We ran r2SCAN molecular dynamics on one impact of a neutral 25 eV He atom on (2×1)-reconstructed silicon (100) surface with one hydrogen atom bonded to each dimer atom (incident along the normal, on a line that passes 1.92 Å from Si 1.2 Å below the top and 0.14 Å from Si 2.5 Å below the top, slab at 0 K, depths below the host's highest atom, negative above it) (remark: the pseudopotentials make the closest collision's repulsion too low; one trajectory, not a mean) and found that its substrate kinetic energy Ek at 12.1 fs is 0.45 eV, its substrate kinetic energy Ek at 13.1 fs is 2.13 eV, its substrate kinetic energy Ek at 18.8 fs is 8.31 eV, its substrate kinetic energy Ek at 23.6 fs is 6.37 eV, its substrate kinetic energy Ek at 30.8 fs is 5.01 eV and its substrate kinetic energy Ek at 35.6 fs is 4.67 eV.
We ran r2SCAN molecular dynamics on one impact of a neutral 15 eV He atom on bare W(100) slab (normal impact, in-plane distance from the aim point 1.36 Å for outermost-layer W and 1.23 Å for W at depth 1.5 Å, sample at 0 K, depths referenced to the topmost host atom, negative outward) (remark: one trajectory, not a mean) and found that its substrate kinetic energy Ek at 16.3 fs is 0.12 eV, its substrate kinetic energy Ek at 17.7 fs is 0.25 eV, its substrate kinetic energy Ek at 27.6 fs is 1.11 eV, its substrate kinetic energy Ek at 36.8 fs is 1.24 eV, its substrate kinetic energy Ek at 42.1 fs is 1.07 eV and its substrate kinetic energy Ek at 49.8 fs is 0.78 eV.
We ran r2SCAN molecular dynamics on one impact of a neutral 4 eV Xe atom on bare Pt(111) slab (incidence angle 45° from the surface normal, impact parameters 1.08 and 1.87 Å to two top-layer Pt atoms, slab at 0 K, depth measured from the topmost host atom, positive inward) (remark: one trajectory, not a mean) and found that its substrate kinetic energy Ek at 431.1 fs is 0.58 eV.